DFT results

compound, symmetry, system, method, remark, result
amorphous indium gallium zinc oxide with an atomic ratio of In:Ga:Zn = 4:2:3, -, "In atom (bonded to 5 O; 3.13 Å from the defect) at an O vacancy holding one H (charge -1; as H on metal; the missing O was bonded to 2 In and 1 Ga; nearest metals In at 1.9 Å, In at 2.1 Å, Ga at 2.9 Å, In at 3.1 Å and Ga at 3.2 Å)", LAK on r2SCAN geometries, "such values missed their lab check, which had only other elements; a learned potential made the glass; it may ionize in a larger cell; metals trap two of the electrons, and in HSE06 such forms are almost never as stable as charge +1; includes a lasting rearrangement of the glass", ¹¹⁵In quadrupolar coupling constant C_Q 190 MHz
gaseous Co(CO), -, name: carbonylcobalt, B2GP-PLYP-D3(BJ)//ωB97X-D3(BJ), -, vertical ionization energy 6.84 eV
Cu substituting for Co at the coincidence interface of B20 CoSi(001) with Ti-terminated TiN(111), -, "one solute atom per 1.15 nm², matched at 6:15 surface cells, rotated by 0°, TiN strained by 1.5% and -2.4%", DFT-PBEsol, "the same calculation in r2SCAN missed its lab check; an idealized interface, with no sites tried inside the TiN; the interface was relaxed in a higher electronic state; the conductor would break within itself first", "Rice-Wang embrittlement energy per solute atom, signed negative for embrittlers and positive for cohesion enhancers, solute ending up on the TiN fracture surface 1.12 eV"
amorphous In-Ga-Zn oxide (In:Ga:Zn = 1:1:2), -, "In atom (neighbours O at 2.12, 2.13, 2.17, 2.27 and 2.34 Å; nearest metal Ga at 3.02 Å; 2.17 Å from the defect) with the most spin in its sphere at an O vacancy (charge +1; the missing O was bonded to 2 In and 2 Zn; nearest metals Zn at 1.8 Å, In at 2.2 Å, In at 2.5 Å, Zn at 2.6 Å and Ga at 3.3 Å)", HSE06 on r2SCAN geometries, a learned potential made the glass; this form is never the stable one in HSE06, s-like net spin within the atom's PAW radius 0.050 electrons; p spin population ρp inside the atom's PAW sphere 0.040 electrons; atomic d spin population ρd within the PAW radius 0.012 electrons
amorphous InGaZnO4 with a low mass density of 5.24 g cm⁻³, -, "O atom (bonded to 2 In and 1 Ga; 2.86 Å from the defect) at interstitial H (charge -1; as H on metal; nearest metals Ga at 1.6 Å, In at 2.0 Å, Ga at 2.9 Å, Ga at 3.1 Å and Ga at 3.1 Å)", DFT-r2SCAN, "not checked against measurements; a learned potential made the glass; usually not the lowest form at this charge; without the cell's charged background, about 0.2 eV higher per unit of positive charge; with the core hole its sign may differ", initial-state O 1s core-level binding energy shift relative to the O average in the defect-free film -0.19 eV; change in the atom's initial-state O 1s binding energy on introducing the defect -0.22 eV
Ga-Zn-O in the amorphous phase (Ga:Zn at. ratio 2:1), -, "Zn atom (bonded to 4 O; 3.25 Å from the defect) at interstitial H (charge +1; as a hydroxyl; nearest metals Ga at 2.4 Å, Ga at 2.5 Å, Zn at 2.8 Å, Zn at 2.9 Å and Zn at 3.3 Å)", HSE06 on r2SCAN geometries, such values missed their lab check; a learned potential made the glass; includes a lasting rearrangement of the glass, QCC C_Q for Zn-67 -10.3 MHz
Si dangling bond with two Si and one O back bonds near the Si(001)/HfSiO4 interface, -, "0.6 Å into the Si from interface 2, the lower (001) face of Si against HfSiO4, total charge 0, reaction: Si-H → bare Si + H in a nearby bond", RPBE, one path at one site in one model; the same calculation in HSE06 missed its lab check, Ea (forward) 2.54 eV
H-terminated Si(110) (except at the reaction site), -, "reaction Si2H5* + H* → SiH2* + SiH4(g) (elimination from an adsorbed fragment; the group's SiH3 leaves with the other site's H, and its Si atom bonds to that site) at two bonded surface atoms (Si-Si2H5 and Si-H), 1.25 nm² cell", r2SCAN+rVV10, not checked against measurements; a lower path may exist, activation energy 2.88 eV; reverse barrier from the adsorbed products 1.36 eV
heavily antimony-doped 3C-SiC (F-43m) with 0.926% carbon-site substitution (4.5×10²⁰ cm⁻³), -, "periodic array of neutral dopants, at the undoped r2SCAN lattice, no spin-orbit coupling", TASK on r2SCAN geometries, not checked against measurements, electron Fermi energy (EF − Ec) with the donors replaced by host atoms and their electrons compensated by jellium 0.325 eV
gaseous TiCp2Me2, -, name: bis(cyclopentadienyl)dimethyltitanium, PBE0-D3(BJ)//ωB97X-D3(BJ), not checked against measurements, vertical ionization energy 8.07 eV; first adiabatic ionization energy 7.46 eV; vertical electron affinity 0.39 eV; adiabatic EA 0.75 eV; vertical photodetachment energy of the anion 0.82 eV
atomic H adsorbed on amorphous SiO2 with 2.1 OSiMe3 and 2.1 OH per nm², -, coverage 0.69 per nm², rev-vdW-DF2//r2SCAN+rVV10, "not checked against measurements; one small patch, and a learned potential made the glass; the surface is metastable, as it has a lower form; at best metastable, as a reacted form is lower in r2SCAN+rVV10", "adsorption energy (negative if bound) -0.10 eV; adsorption energy per half H2 molecule consumed, free H2 as reference 2.33 eV"
gaseous BCl2⁺, -, "singlet, cation of: boron dichloride", ωB97X-D3(BJ), -, harmonic vibrational frequency of mode 1 of 4 (ascending order) 334 1/cm; harmonic vibrational frequency of mode 2 of 4 (ascending order) 334 1/cm; harmonic vibrational frequency of mode 3 of 4 (ascending order) 570 1/cm; harmonic vibrational frequency of mode 4 of 4 (ascending order) 1487 1/cm
solid SbI3, -, "molecular crystal, space group R-3, 2 formula units per primitive cell", r2SCAN+rVV10//rev-vdW-DF2, "the same calculation in rev-vdW-DF2 missed its lab check on differences between like compounds; the crystal's bond lengths may be wrong, to judge by measurements; the molecule's bonding changes as it leaves the crystal", magnitude of the static lattice energy (vibrations neglected) 109.1 kJ mol⁻¹; enthalpy change on sublimation at 298 K 104.3 kJ mol⁻¹
zinc on the aluminum site near the interface of a-Al2O3 on a-InGaZn4O7, -, "0.4 Å into the amorphous InGaZn4O7 from interface 1, at a site bonded to 5 O", HISS, one site in one model; the same calculation in HSE06 missed its lab check, "Et − Ev (0/-1), a-InGaZn4O7 1.05 eV"
Si–H bond-breaking reaction of the model silicon cluster SiH(SiH3)2-H with H2F3⁻ in water, -, "3 further explicit waters, etchant at 1 mol/L, associative path", LC-ωPBE-D3(BJ)/SMD//B3LYP-D4, this method missed its lab check; the change with temperature is unreliable, log10 of the per-bond transition state theory rate in s⁻¹ at 80 °C in 1 M etchant -0.9
hcp Ru, P63/mmc, "W migration by the vacancy mechanism, path: the lowest for long-range travel, on Ru's site, paired with a vacancy of Ru", DFT-PBEsol, a rival form or path lies close; this method missed its lab check, "activation volume for migration (positive when the barrier increases with pressure) 2.7 Å^3; biaxial strain sensitivity of the activation energy for migration, (001) plane, tension positive -74 meV/%; min. dE_m/dε over orientations (uniaxial stress ∥ [100], tensile ε > 0) -62 meV/%; largest (most positive) strain coefficient of the migration energy among orientations, under uniaxial tension along [100] 34 meV/%"
2H-WS2, P63/mmc, La on W's site, r2SCAN+rVV10, -, lanthanum Bader net charge at a total defect charge of -2 1.50 e; lanthanum Bader net charge at a total defect charge of -3 1.46 e
the gas-phase reaction CoHBr → Co + HBr, -, -, r2SCAN-D4//PBE0-D3(BJ), not checked against measurements, ΔrH(298 K) 228.5 kJ mol⁻¹
polar orthorhombic (Pca21) Hf0.5Zr0.5O2 with Gd on 6.25% of the cation sites and compensating vacancies on 1.56% of the O sites, -, "(111) film at -1% biaxial strain, one quasi-random Hf15Zr15Gd2O63 cell, uniform polarization reversal through the tetragonal structure", DFT-PBEsol, not checked against measurements; the tetragonal structure is distorted, "energy barrier to polarisation reversal, ΔEb 49.5 meV per formula unit; energy of the polarization-reversed state with respect to the starting state, for a fixed dopant arrangement 22.5 meV per formula unit; half the switched polarization along c 50.9 μC/cm2"
W-doped polar orthorhombic (Pca2_1) Hf0.5Zr0.5O2 with W on 6.25% of the cation sites and compensating vacancies on 3.12% of the cation sites, -, "stress-free, one quasi-random Zr15Hf14W2O64 cell, uniform polarization reversal with the polar and spacer layers swapping roles", HSE06 on r2SCAN+rVV10 geometries, "not checked against measurements; may be too low, as this method's own top may lie elsewhere; another path to the same state is lower", "energy barrier to polarisation reversal, ΔEb 41.5 meV per formula unit"
the reaction Al(EtCp)(CH3)* → Al(EtCp)* + CH3* on Al/Ni-terminated NiAl(110), -, -, r2SCAN+rVV10//rev-vdW-DF2, the same calculation in rev-vdW-DF2 missed its lab check, activation energy from the adsorbed reactant 0.26 eV
gas-phase ion-pair formation e⁻ + BMe(AsH3) → B(AsH3)⁺ + CH3⁻ + e⁻, -, -, ωB97M-V//ωB97X-D3(BJ), not checked against measurements; a ground state's spin is unsure, 0 K thermochemical threshold energy 10.46 eV
"gas-phase reaction e + Ga(OAc)3 → Ga(OAc)2⁻ + OAc (dissociative attachment, rearranged anion)", -, -, B2GP-PLYP-D3(BJ)//ωB97X-D3(BJ), not checked against measurements, 0 K thermochemical threshold energy 2.33 eV
bare Mo(110) slab, -, "reaction [C4H9S]* + Mo(cht)(CO)3 → [C4H9S]Mo(cht)(CO)2* + CO (Mo(cht)(CO)3 = tricarbonyl(cycloheptatriene)molybdenum) at a full inhibitor layer of butanethiol (bound by BuSH → C4H9S* + ½ H2; 5.9 per nm²), 1.54 nm² cell", optB88-vdW//r2SCAN+rVV10, not checked against measurements; the separated products may be too high, "overall reaction energy, separated reactants to separated products 2.83 eV"
hydroxylated m-ZrO2(-111) with 4.5 bridging OH/nm², -, "reaction [C2H3O2]* + Hf(NMe2)4 → NMe2* + [C2H3O2]Hf(NMe2)3* (Hf(NMe2)4 = tetrakis(dimethylamido)hafnium) at a full inhibitor layer of acetic acid (bound by AcOH + OH* → C2H3O2* + H2O; 4.5 per nm²), less one molecule per cell,, 1.33 nm² cell, gas at 10 Pa", transition-state theory on optB88-vdW//r2SCAN+rVV10, "not checked against measurements; an unconfirmed saddle; in the adsorbed product the ligand only bridges to the surface; the product can fall back, so it assumes a further step that takes 1 s; with estimated vibrations", "log10 of the net rate per site in s⁻¹ at 150 °C, ignoring competing reactions -14.0; log10 of the net rate per site in s⁻¹ at 250 °C, ignoring competing reactions -15.4; log10 of the net rate per site in s⁻¹ at 350 °C, ignoring competing reactions -16.4"
ZrF4 + Si2H6 → ZrHF3 + SiH3SiH2F (gas-phase ligand exchange), -, -, PBE0-D3(BJ)//ωB97X-D3(BJ), not checked against measurements; the saddle lies below the separated products, activation enthalpy at 298 K relative to the separated reactants on the singlet surface 91.5 kJ mol⁻¹
amorphous In-Zn oxide (In:Zn = 1:2), -, "H atom (neighbours Zn at 1.66 Å (which has 3 O), Zn at 1.80 Å (4 O); nearest O at 2.38 and 2.61 Å) at interstitial H (charge 0; as H on metal; nearest metals Zn at 1.7 Å, Zn at 1.8 Å, Zn at 2.5 Å, Zn at 3.1 Å and In at 3.3 Å)", LAK on r2SCAN geometries, a learned potential made the glass; the structure isn't a minimum in HSE06; this form is never the stable one in HSE06, isotropic hyperfine coupling a_iso(¹H) 295 MHz; principal hyperfine parameter Aii of ¹H (smallest in magnitude) 294 MHz; ¹H HFCC (intermediate-magnitude principal component) 295 MHz; largest-magnitude principal value of the ¹H hyperfine tensor 297 MHz
Si32P4O74 supercell representing PSG with Si/P = 8, -, "reaction P-O + HCl → P-Cl + H-O of one molecule with one P-O bond, at one 1.57 Å bond picked as typical, with the attacked P bonded to 4 O, and the leaving O to 1 P and 1 Si at an angle of 122° to the bond", r2SCAN+rVV10, "barely checked against measurements; the glass is a bond-switching model; probably about 0.2 eV too low, to judge by coupled cluster on molecules", saddle-point energy (isolated molecule + pristine glass taken as zero) 2.14 eV; activation energy relative to the molecule's lowest-energy state next to the bond 2.61 eV
*IrF2 + *H → *IrF + *HF on Ir(211), -, -, rev-vdW-DF2, -, length of the breaking Ir-F bond in the transition state 2.09 Å; TS F···H distance (bond formation) 1.40 Å; magnitude of the TS imaginary frequency with the slab atoms held fixed 578 1/cm; net charge on the adsorbate at the saddle point (Bader partitioning) -0.21 e; zero-point energy correction to the forward activation energy -0.06 eV
hydrolytic Si–N scission mediated by aqueous H3PO4 in a Si(NH2)2(OH)-NH2 cluster representing silicon nitride, -, "3 further explicit waters, etchant at 1 mol/L, a second alternative to the lowest path found, associative path", ωB97M-V/SMD//B3LYP-D4, this method missed its lab check; ωB97M-V's Si-N barriers are far below those from measured etch rates, maximum Gibbs energy rise from the reactants or any minimum to a later transition state at 25 °C 32.9 kJ mol⁻¹
"Ge(100)-(2×1), with one H on each dimer atom", -, "reaction Ge-H* + WF6 → Ge-WF5* + HF (ligand exchange on a hydrogen-ended surface), 1.28 nm² cell", r2SCAN+rVV10, not checked against measurements, transition-state energy relative to the adsorbed state 1.59 eV; ETS − E(separated reactants) 1.24 eV; reverse barrier from the adsorbed products 0.63 eV; overall energy barrier including desorption (largest rise from any state to a later one) 1.59 eV
solid W(C5Me5)(CF3)(CO)3 (CF3 has SMILES F[C-](F)F), -, "molecular crystal, space group Pna21, 4 formula units per primitive cell", rev-vdW-DF2, this method missed its lab check on differences between like compounds; this functional's sublimation energies depend on the pseudopotentials, "magnitude of the static lattice energy (vibrations neglected) 115.4 kJ mol⁻¹; sublimation enthalpy at 298 K, estimated as the static lattice energy magnitude minus 2RT 110.5 kJ mol⁻¹; intermolecular cohesive energy (molecules fixed in their crystal conformation) 119.2 kJ mol⁻¹; conformational energy change from the in-crystal to the relaxed gas-phase geometry -3.7 kJ mol⁻¹"